crystal & system & theory & remark & ¹⁷O quadrupolar coupling constant C_Q [MHz] \\
\hline
low-density non-crystalline InGaZnO₄ (mass density 4.75 g/cm³) & O atom (bonded to 2 Ga and 1 Zn; 3.56 Å from the defect) at interstitial H (charge -1; as a hydroxyl; nearest metals Ga at 2.4 Å, Zn at 2.7 Å, In at 2.7 Å, In at 2.9 Å and Ga at 2.9 Å) & LAK on r2SCAN geometries & such values missed their lab check; a learned potential made the glass; it may ionize in a larger cell; metals trap two of the electrons, and in HSE06 such forms are almost never as stable as charge +1 & 5.43 \\